Crystal, Case, Method, Remark, C_Q(¹¹⁵In) [MHz], EFG tensor asymmetry
InGaZnO4 in the amorphous phase, "In atom (bonded to 6 O; 3.10 Å from the defect) at interstitial H (charge -1; as H on metal; nearest metals In at 1.9 Å, Zn at 2.1 Å, Ga at 2.1 Å, Zn at 2.3 Å and In at 3.1 Å)", r2SCAN meta-GGA, "such values missed their lab check, which had only other elements; a learned potential made the glass; usually not the lowest form at this charge", 153, 0.37